DFT results

Compound & Symmetry & Method & Result \\
\hline
NbMnB3 & Cmcm & r2SCAN & Nb 4d partial density of states at the Fermi level per eV per Nb atom 0.47; Mn 3d partial density of states at the Fermi level per eV per Mn atom 0.63; B 2p partial density of states at the Fermi level per eV per B atom 0.067 \\
Zr3PbO & Cmcm & r2SCAN & Zr 4d partial density of states at the Fermi level per eV per Zr atom 0.98; Pb 6s partial density of states at the Fermi level per eV per Pb atom 0.022; Pb 6p partial density of states at the Fermi level per eV per Pb atom 0.22; O 2p partial density of states at the Fermi level per eV per O atom 0.11 \\
Ag$_4$TeSe$_5$ & I4/m & r2SCAN & Ag 4d partial density of states at the Fermi level per eV per Ag atom 0.22; Te 5s partial density of states at the Fermi level per eV per Te atom 0.081; Te 5p partial density of states at the Fermi level per eV per Te atom 0.18; Se 4p partial density of states at the Fermi level per eV per Se atom 0.63 \\
AgAu4In & C2/m & r2SCAN & Ag 4d partial density of states at the Fermi level per eV per Ag atom 0.050; Au 5d partial density of states at the Fermi level per eV per Au atom 0.082; In 5s partial density of states at the Fermi level per eV per In atom 0.16; In 5p partial density of states at the Fermi level per eV per In atom 0.38 \\